Simulation summary

HSE06 gives Fr5Br4I [Immm] a formation energy of -1.84 eV atom⁻¹.
rVV10 predicts that an isolated sheet of AlOCl [Pca2_1, #29] (1 ML) has a formation energy of -2.53 eV atom⁻¹.
PBEsol gives Hf2Zr3TiIn2 [Fmmm] a formation energy of -0.23 eV atom⁻¹.
HSE06 predicts that BeZn2SeTe2 [P3m1] has a formation energy of -0.65 eV atom⁻¹.
PET-OMAD-S (machine-learned potential) gives CdAl4SbAs3Se [Pm, #6] a formation energy of -0.38 eV atom⁻¹.
HSE06 gives Hf2FePtSb2 [I-42d, #122] a formation energy of -0.68 eV atom⁻¹.
rMS-RPBEl gives Ti6Al3C2N [P6_322, #182] a formation energy of -0.89 eV atom⁻¹.
MACE-MPA-0+D3(BJ) (machine-learned potential) gives wolframite-type ScTaO4 [P2/c] a formation energy of -3.41 eV atom⁻¹.